DFT results

Crystal	System	Functional	Remark	Result
reaction Ni(EtCp)2* + H* → Ni(EtCp)* + EtCpH* on Al-terminated Ni2Al3(10-11)	EtCpH: 1-ethylcyclopentadiene	harmonic transition-state theory on rev-vdW-DF2	this method missed its lab check on barriers; the path may rise further; only an estimate, as no saddle converged	log10 of the forward rate constant in s⁻¹ (200 °C, per site at unit coverages) 2.0; log10 of the forward rate constant in s⁻¹ (300 °C, per site at unit coverages) 3.9; log10 of the forward rate constant in s⁻¹ (400 °C, per site at unit coverages) 5.2; log10 of the backward rate constant in s⁻¹ (300 °C, per site at unit coverages) -20.7
reaction Ir(EtCp)(chd)* → Ir(chd)* + (EtCp)* on Ir(211) precovered with 7.7 O per nm²	1.82 nm² cell, chd: 1,3-cyclohexadiene	harmonic transition-state theory on optB88-vdW//rev-vdW-DF2	the same calculation in rev-vdW-DF2 missed its lab check on clean surfaces' barriers; an adsorbate's ring lies on the surface, and has nearly left its metal; the barrier may be too high, as the path starts above the reactants' lowest state; may be too fast, as any rise to the separated fragments isn't counted	log10 of the forward rate constant in s⁻¹ (200 °C) 8.7; log10 of the forward rate constant in s⁻¹ (300 °C) 9.6; log10 of the forward rate constant in s⁻¹ (400 °C) 10.2
decomposition of CCHCHCC* to CHCHC* + C2* on D0₂₃-structured (I4/mmm) ZrAl3(110) with Al termination	-	harmonic transition-state theory on rev-vdW-DF2	this method missed its lab check on barriers	log10 of the forward rate constant in s⁻¹ (200 °C) -2.4; log10 of the forward rate constant in s⁻¹ (300 °C) 0.2; log10 of the forward rate constant in s⁻¹ (400 °C) 2.0; log10 of the backward rate constant in s⁻¹ (300 °C, per site at unit coverages) 3.8
*NH3 + *Br → *NH2 + *HBr on the mixed Hf/N-terminated HfN(100) surface	-	harmonic transition-state theory on optB88-vdW//rev-vdW-DF2	the same calculation in rev-vdW-DF2 missed its lab check on barriers; freeing the products takes more than this barrier; only an estimate, as no saddle converged; a reactant or product has no intact minimum	log10 of the forward rate constant in s⁻¹ (200 °C, per site at unit coverages) -9.6; log10 of the forward rate constant in s⁻¹ (300 °C, per site at unit coverages) -5.9; log10 of the forward rate constant in s⁻¹ (400 °C, per site at unit coverages) -3.3
HCOOH* dissociating to COOH* + H* on Rh(111) at 2.5 Me-amd/nm²	1.57 nm² cell, Me-amd: N,N'-dimethylacetamidinate	harmonic transition-state theory on RPBE//rev-vdW-DF2	the barrier may be too high, as the path starts above the reactants' lowest state	log10 of the forward rate constant in s⁻¹ (200 °C) 2.2; log10 of the forward rate constant in s⁻¹ (300 °C) 3.8; log10 of the forward rate constant in s⁻¹ (400 °C) 4.9; log10 of the backward rate constant in s⁻¹ (300 °C, per site at unit coverages) 3.4
Ru(chd)(CO)3* → Ru(cyclo[CH2CHCHCHCHCH])(CO)3* + H* on Ru(10-15) with 5.9 NH nm⁻² preadsorbed	1.69 nm² cell, chd: 1,3-cyclohexadiene	harmonic transition-state theory on RPBE//rev-vdW-DF2	the layer rearranges into a higher form than its reference, and a lower one may exist; an adsorbed state may be short-lived; the search may have missed a lower arrangement of the layer; DFT didn't follow the whole path; may be too fast, as any rise to the separated fragments isn't counted	log10 of the forward rate constant in s⁻¹ (200 °C) -2.1; log10 of the forward rate constant in s⁻¹ (300 °C) 0.6; log10 of the forward rate constant in s⁻¹ (400 °C) 2.5
reaction Al(Me-amd)* → Al* + Me-amd* on Al-terminated NiAl(100)	Me-amd: N,N'-dimethylacetamidinate	harmonic transition-state theory on r2SCAN+rVV10//rev-vdW-DF2	the same calculation in rev-vdW-DF2 missed its lab check on barriers	log10 of the forward rate constant in s⁻¹ (200 °C) 4.0; log10 of the forward rate constant in s⁻¹ (300 °C) 5.7; log10 of the forward rate constant in s⁻¹ (400 °C) 6.8; log10 of the backward rate constant in s⁻¹ (300 °C, per site at unit coverages) 1.8
reaction HfCp2Cl2* + SiH3* → HfCp2Cl* + SiH3Cl* on Si-terminated HfSi(210) (axes b < c < a)	-	harmonic transition-state theory on rev-vdW-DF2	this method missed its lab check on barriers; only an estimate, as no saddle converged	log10 of the forward rate constant in s⁻¹ (200 °C, per site at unit coverages) -0.5; log10 of the forward rate constant in s⁻¹ (300 °C, per site at unit coverages) 1.7; log10 of the forward rate constant in s⁻¹ (400 °C, per site at unit coverages) 3.2; log10 of the backward rate constant in s⁻¹ (300 °C, per site at unit coverages) 5.3
surface reaction Si2H6* → SiH3SiH2* + H* on silicon-terminated NbSi2(10-12) precovered with 3.9 N(CH3)2/nm²	surface cell area 1.53 nm²	harmonic transition-state theory on optB88-vdW//rev-vdW-DF2	the same calculation in rev-vdW-DF2 missed its lab check on clean surfaces' barriers; the layer rearranges into a higher form than its reference, and a lower one may exist; an adsorbed state may be short-lived	log10 of the forward rate constant in s⁻¹ (200 °C) 13.0; log10 of the forward rate constant in s⁻¹ (300 °C) 13.0; log10 of the forward rate constant in s⁻¹ (400 °C) 13.0
SiBrCl3* → SiBrCl2* + Cl* elementary reaction on Si-terminated ZrSi2 ((021) facet, axes c < a < b)	-	harmonic transition-state theory on RPBE//rev-vdW-DF2	DFT didn't follow the whole path; the reactant is unbound in this method, so this means little	log10 of the forward rate constant in s⁻¹ (200 °C) 5.9; log10 of the forward rate constant in s⁻¹ (300 °C) 7.0; log10 of the forward rate constant in s⁻¹ (400 °C) 7.8
formation of Zn(C2H5)* and C2H5* from Zn(C2H5)2* on the (110) facet of Mo already carrying 3.6 C2H5* per nm²	surface cell area 1.12 nm²	harmonic transition-state theory on rev-vdW-DF2	this method missed its lab check on clean surfaces' barriers; the layer rearranges into a higher form than its reference, and a lower one may exist; an adsorbed state may be short-lived; may be too fast, as any rise to the separated fragments isn't counted	log10 of the forward rate constant in s⁻¹ (200 °C) 12.8; log10 of the forward rate constant in s⁻¹ (300 °C) 12.8; log10 of the forward rate constant in s⁻¹ (400 °C) 12.9
reaction Mo(N(CH3)2)4* → Mo(N(CH3)2)3* + N(CH3)2* on Si-terminated tetragonal MoSi2(112)	-	harmonic transition-state theory on rev-vdW-DF2	this method missed its lab check on barriers; the barrier may be far too high, as the path may not begin at the reactant's lowest pose; no saddle, as the path falls straight to the products; further bonds break past the saddle	log10 of the forward rate constant in s⁻¹ (200 °C) 9.4; log10 of the forward rate constant in s⁻¹ (300 °C) 10.0; log10 of the forward rate constant in s⁻¹ (400 °C) 10.4; log10 of the backward rate constant in s⁻¹ (300 °C, per site at unit coverages) -12.8